Task: estimate the r²SCAN result for HfPd<sub>2</sub> (space group Cmcm).
Answer: plasma frequency 3.73 eV, rms Fermi velocity 4.50 ×10⁵ m/s, resistivity times mean free path 19.4 ×10⁻¹⁶ Ω m², lowest plasma frequency 2.02 eV, highest plasma frequency 4.49 eV and resistivity times mean free path along best axis 13.2 ×10⁻¹⁶ Ω m²

Task: estimate the r²SCAN result for FeNi<sub>4</sub>Ir (space group Cmmm).
Answer: energy of formation -0.07 eV per atom

Task: estimate the r²SCAN result for Ti<sub>7</sub>Ga<sub>2</sub> (space group P-3m1).
Answer: energy of formation -0.26 eV per atom

Task: estimate the r²SCAN result for Ti<sub>2</sub>VSn (space group P4/mmm).
Answer: states at Fermi level with spin-orbit coupling 0.48 per eV per atom

Q: What does r²SCAN+U+rVV10 give for SrCa<sub>2</sub>VCl<sub>8</sub> (space group P2/m)?
A: The calculated least direct gap is 3.28 eV.

Task: estimate the r²SCAN result for TiPdZn (space group I4mm).
Answer: mean interband ε2 from 800 to 2500 nm 28

Q: What does r²SCAN give for Na5Au3 (space group I4/mcm)?
A: The states at the Fermi level per eV per atom of its element (Au 5d) is 0.026.

Q: What does r²SCAN+U give for Ni<sub>2</sub>PaO<sub>6</sub> (space group C2/m)?
A: The volume is 11.4 Å³ per atom.

Q: What does r²SCAN give for MgTiIrAl (space group F-43m)?
A: The elastic constant (C11) is 216 GPa, the elastic constant (C12) is 133 GPa and the elastic constant (C44) is 124 GPa.

Q: What does r²SCAN+rVV10 shifted to the HSE06 gap give for CaNd<sub>2</sub>Po<sub>4</sub> (space group P2/m)?
A: The refractive index at long wavelengths is 3.01, the electronic permittivity is 9.06, the refractive index at 589 nm is 4.29, the birefringence at long wavelengths is 0.195, the birefringence at 589 nm is 0.826 and the onset of direct absorption at 1 per μm is 1.95 eV.

Task: estimate the r²SCAN result for Y<sub>2</sub>RuSn<sub>2</sub> (space group C2/m).
Answer: resistivity times mean free path along worst axis 61.6 ×10⁻¹⁶ Ω m²

Q: What does r²SCAN give for Ca2Au3 (space group Cmcm)?
A: The unscreened plasma energy of free electrons is 4.49 eV, the least unscreened plasma energy over polarisations is 4.10 eV, the lowest plasmon is 8.42 eV, the plasmonic quality −ε1/ε2 at 633 nm is 0.65, the sunlight absorbed by an opaque piece is 42 % and the daylight through a 10 nm film is 46 %.